Calculated properties

Crystal & Space group & Theory & Result \\
\hline
CH3Cl & P21/c & rVV10 & unit cell dimension b 8.565 angstrom; c-axis length 7.271 angstrom; mass density 1.385 g/cm³; average nearest-neighbor distance 1.236 angstrom; lattice angle β of the conventional cell 109.4 deg; shortest center-to-vertex distance in the Cl coordination polyhedron 1.815 angstrom \\
ordered Sn₀.₅Ge₂.₅N₄ & F4̄3m & PET-OMAD-S (machine-learned potential) & bulk modulus K 221 GPa \\